Computed values

[r²SCAN+rVV10] LaSbSe (P4/nmm, #129): density = 6.75 g/cm³, energy above competing phases = -120 meV/atom, cohesive energy = 5.02 eV/atom, states at Fermi level = 0.08 per eV per atom
[r²SCAN] Rh3IrAl4 (Im-3m, #229): density = 9.53 g/cm³, energy above competing phases = 0 meV/atom, cohesive energy = 5.86 eV/atom, states at Fermi level = 0.31 per eV per atom
[r²SCAN+U] CdFeF4 (I4/mcm, #140): density = 5.47 g/cm³, energy above competing phases = 46 meV/atom
[PBE+U] CaZnMn2O4 (Cmmm): density = 4.96 g/cm³
[r²SCAN] MgO2H2(O2) (P21/c, #14): density = 2.74 g/cm³, energy above competing phases = 291 meV/atom, cohesive energy = 3.59 eV/atom
[r²SCAN] Ti2WC3 (R-3m): density = 8.64 g/cm³, energy above competing phases = 8 meV/atom, cohesive energy = 7.43 eV/atom, states at Fermi level = 0.09 per eV per atom
[r²SCAN] Ba5Ta2O9Cl2 (P63/mmc, #194): density = 5.45 g/cm³, cohesive energy = 6.22 eV/atom
[r²SCAN+rVV10] CuCoSc2O6 (R3): density = 5.07 g/cm³, energy above competing phases = 70 meV/atom, cohesive energy = 5.87 eV/atom
[r²SCAN+U+rVV10] InTiCl3 (C2/m, #12): density = 3.47 g/cm³
[r²SCAN] AcAu2 (C2/m, #12), non-spin-polarized: density = 12.75 g/cm³, cohesive energy = 4.34 eV/atom, states at Fermi level = 0.511 per eV per atom
[r²SCAN] dimanganese arsenide (P4/nmm, #129): density = 6.52 g/cm³, energy above competing phases = -20 meV/atom, cohesive energy = 3.47 eV/atom, states at Fermi level = 0.42 per eV per atom
[r²SCAN] Cs4Mg2MoP4 (P-42m, #111): density = 3.77 g/cm³, cohesive energy = 2.85 eV/atom
[r²SCAN] Rb3Au3Sb2 (R-3m, #166): density = 6.73 g/cm³, energy above competing phases = -34 meV/atom, cohesive energy = 2.75 eV/atom
[r²SCAN] ScIrAl (P-62m, #189): density = 8.56 g/cm³, energy above competing phases = 58 meV/atom, cohesive energy = 5.92 eV/atom, states at Fermi level = 0.65 per eV per atom
[r²SCAN] SrIr2As2 (I4/mmm): density = 10.23 g/cm³, energy above competing phases = 29 meV/atom, cohesive energy = 5.05 eV/atom, states at Fermi level = 0.41 per eV per atom
[r²SCAN] Ta2O3 (R-3, #148): density = 10.00 g/cm³, energy above competing phases = 17 meV/atom, cohesive energy = 7.48 eV/atom
[GGA-PBE] tetragonal Mn3GeN: density = 7.41 g/cm³, energy above competing phases = -29 meV/atom, cohesive energy = 4.41 eV/atom, states at Fermi level = 0.66 per eV per atom
[GGA-PBE] CaBeSiS4 (I-4, #82): density = 2.30 g/cm³, cohesive energy = 4.37 eV/atom
[r²SCAN+U+rVV10] V2SCl3 (C2/c): density = 3.37 g/cm³, energy above competing phases = 95 meV/atom
[r²SCAN] LaAuAl (P-62m, #189): density = 8.41 g/cm³, energy above competing phases = -13 meV/atom, cohesive energy = 4.46 eV/atom, states at Fermi level = 0.41 per eV per atom
[r²SCAN+rVV10] CsGeBrCl2 (Cm, #8): density = 3.68 g/cm³, energy above competing phases = 0 meV/atom, cohesive energy = 3.25 eV/atom
[r²SCAN+U] Cs3MnO2(SeO3) (P-1, #2): density = 4.34 g/cm³
[GGA-PBE] WN (R-3m): density = 10.33 g/cm³, energy above competing phases = 337 meV/atom, cohesive energy = 6.87 eV/atom, states at Fermi level = 0.60 per eV per atom; vs experiment: WN (hexagonal, P-6m2): density = 15940 kg/m³
[r²SCAN+U] LiCrGeO4 (P4122, #91): density = 4.69 g/cm³, energy above competing phases = -40 meV/atom; vs experiment: LiCrGeO4 (spinel, Fd-3m): density = 4.72 g/cm³ (X-ray density)
[r²SCAN+rVV10] ZrSnMo2S6 (P6322, #182): density = 4.73 g/cm³, cohesive energy = 5.05 eV/atom
[GGA-PBE] KBF4 (I41/a): density = 2.38 g/cm³, energy above competing phases = 12 meV/atom, cohesive energy = 4.97 eV/atom; vs experiment: KBF4 (Pnma): density = 2.505 g/cm³ (293 K)
[PBE+D3] P2O2F4 (Cm, #8): density = 2.12 g/cm³
[r²SCAN+U] MnVF5 (C2/c): density = 3.59 g/cm³
[r²SCAN+U] Sr3MnSnO7 (I4mm): density = 5.75 g/cm³, energy above competing phases = 47 meV/atom
[GGA-PBE] YIr4B4 (P42/n): density = 12.90 g/cm³, energy above competing phases = -45 meV/atom, cohesive energy = 7.06 eV/atom, states at Fermi level = 0.27 per eV per atom
[r²SCAN+U] CdFeVO5 (C2/c, #15): density = 4.79 g/cm³, energy above competing phases = 60 meV/atom
[r²SCAN+rVV10] Ba3InN (C2/m, #12): density = 5.10 g/cm³, cohesive energy = 3.46 eV/atom, states at Fermi level = 0.408 per eV per atom